formula & symmetry & measured & functional & E_f [eV/atom] \\
\hline
ordered Mg0.25Zn0.75 & P63/mmc & - & r2SCAN+rVV10 & -0.1 \\
beta-V2O5 & - & V2O5 (Pmmn): formation enthalpy = -373 kcal/mol (298 K) & r2SCAN+U+rVV10 & -2.3 \\
nickel gallium silicide Ni3Ga3Si4 & Im-3m & - & DFT (r2SCAN) & -0.3 \\
Pr2Ti3O9 & C2 & - & DFT (r2SCAN) & -3.5 \\
stibioclaudetite (SbAsO3) & P21/c & - & HSE06+D3 & -1.3 \\
BaSc4ReOsSb & Cmcm & - & r2SCAN+rVV10 & -0.6 \\
Zn4In3Ge4Te12 & P3m1 & - & r2SCAN+rVV10 & -0.3 \\
KTi6Sb8 & P6/mmm & - & DFT (r2SCAN) & -0.5 \\
Er-Ni-Bi compound Er11Ni8Bi11 & C2 & - & r2SCAN+rVV10 & -0.8 \\
strontium iridium silicide Sr2IrSi & R3m & - & r2SCAN+rVV10 & -0.6 \\
CdF2·H2O & P21 & - & r2SCAN+rVV10 & -1.8 \\
Bi2Ge2O7 & C2/m & - & DFT (r2SCAN) & -1.6 \\
Ba2ZnWO6 & P-3m1 & - & r2SCAN+rVV10 & -2.8 \\
Na5(CN2)2 & C2/m & - & r2SCAN+rVV10 & -0.5 \\
Ni3GeSi5 & P3m1 & - & DFT (r2SCAN) & -0.3 \\
ZnBe3Te4 & P-43m & - & r2SCAN+rVV10 & -0.5 \\
Hf-Ni-Pd-Pt compound Hf2Ni2Pd3Pt & Cm & - & DFT (r2SCAN) & -0.8 \\
AgMg23Mo7ReN32 & P1 & - & r2SCANh & -0.9 \\
BaIrGeO & P4/nmm & - & r2SCAN+rVV10 & -1.6 \\
PbB2O4 & Pbcn & PbB2O4 (phase not stated): formation enthalpy = -2.295 eV/atom & DFT (r2SCAN) & -2.2 \\
Hf-Ni-Al compound HfNi14Al & P4/mmm & - & DFT (r2SCAN) & -0.2 \\
titanium tungsten nitride TiW2N5 & Cmcm & - & DFT (r2SCAN) & -0.7 \\
LiBaSrOsO6 & F-43m & - & DFT (r2SCAN) & -2.2 \\
rubidium bismuth oxide Rb3BiO3 & P213 & - & hybrid DFT (HSE06) & -1.3 \\
Y-Sc-Mg compound Y6ScMg22 & R3m & - & DFT (r2SCAN) & -0.1 \\
zirconium titanium oxide ZrTi2O6 & Cmc21 & - & DFT (r2SCAN) & -3.4 \\
potassium indium arsenide K3InAs2 & Ibam & - & r2SCAN+rVV10 & -0.6 \\
Hf3TiC2N2 & R-3m & - & DFT (r2SCAN) & -1.5 \\
Tl2WO6 & P-1 & - & hybrid DFT (HSE06) & -1.3 \\
Mg4Fe7Cr(SO4)8F8 & P-1 & - & r2SCAN+U & -2.0 \\
ScGe4Te2 & R-3m & - & DFT (r2SCAN) & -0.5 \\
strontium hafnium titanium oxide Sr2HfTiO6 & P21/c & - & hybrid DFT (HSE06) & -3.4 \\